Simulation summary

At the r2SCAN level, an O atom (bonded to 1 In and 2 Ga; 3.19 Å from the defect) at interstitial H (charge -1; as a hydroxyl; nearest metals Zn at 2.5 Å, In at 2.7 Å, In at 2.7 Å, Ga at 2.9 Å and Ga at 3.6 Å) in InGaZnO4 (amorphous, low density, 4.75 g/cm³) (remark: not checked against measurements; a learned potential made the glass; it may ionize in a larger cell; metals trap two of the electrons, and in HSE06 such forms are almost never as stable as charge +1; without the cell's charged background, about 0.2 eV higher per unit of positive charge; with the core hole its sign may differ) shows an O 1s binding energy shift in the initial-state approximation, relative to the O mean in the pristine film of 0.41 eV and an initial-state contribution to the O 1s binding energy shift, referenced to the same atom with no defect present of -0.02 eV.